DFT results

With Boltzmann equation in r2SCAN+rVV10, we obtain for Si2Te [Cmcm] (remark: without scattering by electrons) a ratio of the lattice thermal conductivity in r2SCAN with dispersion forces at 300 K in the best direction to that in the worst of 20.4, a lattice thermal conductivity in its worst direction at 300 K by the Boltzmann equation in r2SCAN of 1.25 W/(m K) and a mean lattice thermal conductivity at 300 K by the Boltzmann equation in r2SCAN of 14.67 W/(m K).
Calculations on CdGaSbS [Pmn21] with r2SCAN+rVV10 yield a bulk modulus of 57 GPa.
With r2SCAN+rVV10, we obtain for Cd2ZnSe2S [Cmc21] a lattice thermal conductivity in its best direction at 300 K by the Boltzmann equation in r2SCAN of 5.18 W/(m K).
Calculations on GaAlO3 [Pna21] with r2SCAN+rVV10 yield a largest coupling of a longitudinal thickness vibration of 0.9 %, a largest longitudinal piezoelectric strain coefficient of 2.73 pC/N, a largest longitudinal piezoelectric stress coefficient of 0.60 C/m², a largest transverse coefficient e31,f of a clamped film of 0.43 C/m², a largest longitudinal piezoelectric voltage coefficient of 22.9 mV m/N and a largest harvesting figure e31,f²/ε of 1.5 GPa.
Calculations on Ti5NbC3 [C2/m] with DFT (r2SCAN) yield a shear modulus of 67 GPa and a Young's modulus of 174 GPa.
Calculations on Zn2ScSbO6 [R3] with r2SCANh yield a static permittivity of 14.8.
With Boltzmann equation in the hybrid HSE06, we obtain for Gd3CuO6 [P-1] (temperature: 300) a mean width of the phonons, as a share of their frequency, at 300 K by the Boltzmann equation in HSE06 of 2.67 % and a share of the lattice thermal conductivity that is tunnelling between modes at 300 K by the Boltzmann equation in HSE06 of 13.56 %.
Calculations on Mg3HgTe4 [P-43m] with DD-r2SCANH with spin-orbit coupling yield a computed band gap of 2.07 eV.
With DFT (PBEsol), we obtain for LaYIn6 [P4/mmm] a resistivity at 300 K of 15.6 μΩ cm.
Calculations on CuMnVO4 [Cmcm] with Boltzmann equation in r2SCAN+U+rVV10 yield a mean width of the phonons, as a share of their frequency, in r2SCAN+U with dispersion forces at 300 K of 11.25 %.
With DFT (r2SCAN), we obtain for AlB2 [P6/mmm] a share of the positive part of the expansion at 300 K that modes with a negative Grüneisen parameter cancel, by r2SCAN of 0.00 %, a mean linear thermal expansion at 300 K in the full quasi-harmonic approximation by r2SCAN of 10.8 10⁻⁶/K and a thermal pressure coefficient from 300 to 1000 K by r2SCAN of 6.96 MPa/K.
Calculations on rock salt HfN [Fm-3m] with DFT (r2SCAN) yield a contrast of the reflectance between polarisations at 532 nm of 0 points.
Calculations on xenotime YPO4 with a calculation of effective masses (r2SCAN on HSE06's structure, without spin-orbit coupling) yield a distance from the electrons' edge to the other spin's of 0.00 eV, an electrons' distance to the next band at their edge of 0.39 eV, a holes' least distance to the next band, among the states near their edge of 0.07 eV, a hole mass in the lightest direction of 2.35 mₑ, a hole mass in the heaviest direction of 8.47 mₑ and a distance from the holes' edge to the other spin's of 0.00 eV.
With DFT (r2SCAN), we obtain for In3GaO6 [R-3] a lattice thermal conductivity along a at 300 K by the Boltzmann equation in r2SCAN of 12.47 W/(m K), a lattice thermal conductivity along b at 300 K by the Boltzmann equation in r2SCAN of 12.47 W/(m K), a lattice thermal conductivity along c at 300 K by the Boltzmann equation in r2SCAN of 10.46 W/(m K), a free path beyond which half of the heat is carried at 300 K by the Boltzmann equation in r2SCAN of 112.3 nm, a mean lattice thermal conductivity with one isotope of each element at 300 K by the Boltzmann equation in r2SCAN of 11.82 W/(m K) and a share of the heat-carrying phonons' scattering that is by four-phonon collisions at 300 K by the Boltzmann equation in r2SCAN of 3.0 %.
With Boltzmann equation in r2SCAN, with Ta's mass set to 91.2, we obtain for TaBO4 [I41/amd] (temperature: 300, mass of: Ta, mass: 91.2) a mean lattice thermal conductivity at 300 K by the Boltzmann equation in r2SCAN, with one element's mass changed of 47.43 W/(m K), a lattice thermal conductivity in its best direction at 300 K by the Boltzmann equation in r2SCAN, with one element's mass changed of 55.38 W/(m K), a lattice thermal conductivity in its worst direction at 300 K by the Boltzmann equation in r2SCAN, with one element's mass changed of 43.45 W/(m K), a ratio of the best direction's lattice thermal conductivity to the worst's at 300 K by the Boltzmann equation in r2SCAN, with one element's mass changed of 1.27, a mean lattice thermal conductivity with one isotope of each element at 300 K by the Boltzmann equation in r2SCAN, with one element's mass changed of 47.64 W/(m K) and a mean width of the phonons, as a share of their frequency, at 300 K by the Boltzmann equation in r2SCAN, with one element's mass changed of 0.59 %.
With DFT (r2SCAN), we obtain for LaAg4Si2 [Cmmm] a width of the hyperbolic range of photon energy of 0.00 eV, a chroma C* of 2, a lightness L* of 77, a redness a* of 0.00, a yellowness b* of 2 and a least plasma energy over polarisations of 4.60 eV.